When PdBi2 [Fm-3m] is calculated with r2SCAN+rVV10, the formation energy is -0.22 eV per atom.
When orthorhombic TiPSe [Immm, no. 71] is calculated with DFT (r2SCAN), the formation energy is -1.05 eV per atom.
We ran DFT (r2SCAN) on tetragonal Mg2TlNaF6 [P4/mmm, no. 123] and found that its formation energy is -3.26 eV per atom.
When orthorhombic Ni2Fe3 [Immm, no. 71] is calculated with DFT (r2SCAN), the formation energy is -0.05 eV per atom.
When cubic YLiFr2I6 [Fm-3m, no. 225] is calculated with r2SCAN+rVV10, the formation energy is -1.66 eV per atom.
When Na6GeBr8 [Fm-3m] is calculated with r2SCAN+rVV10, the formation energy is -1.55 eV per atom.
We ran r2SCAN+rVV10 on tetragonal CdBa2S2I2 [I4/mmm, no. 139] and found that its formation energy is -1.82 eV per atom.
We ran DFT (r2SCAN) on tetragonal Pt2Pd2Ca2As3 [I-4m2, no. 119] and found that its formation energy is -0.91 eV per atom.
We ran DFT (r2SCAN) on orthorhombic Au3PdCa2 [Pmm2, no. 25] and found that its formation energy is -0.70 eV per atom.
We ran DFT (r2SCAN) on La6CoAg2 [P21/c] and found that its formation energy is -0.10 eV per atom.
When orthorhombic U3Sr4BaO14 [Cmce, no. 64] is calculated with DFT (r2SCAN), the formation energy is -3.42 eV per atom.
When orthorhombic Sn3O4 [Pbam, no. 55] is calculated with DFT (r2SCAN), the formation energy is -1.48 eV per atom.